Computed values

With HSE06 ΔSCF on r²SCAN+rVV10 geometries, we obtain for an O atom (in CO; bonded to C) of reacted CO (turned into C2H3O (with CH3 from the slab, on Si)) on α-cristobalite SiO2(101) with a surface Si–CH3 density of 4.9 nm⁻² (at a coverage of 0.61/nm²) (remark: its lab check passed, but had no case like this; other products may be lower) a binding energy Eb of the oxygen 1s level with respect to the vacuum level of the surface without adsorbates (calibrated to one measured line) of 536.84 eV and a binding energy offset of the oxygen 1s photoemission peak from the substrate's own peak of 0.09 eV.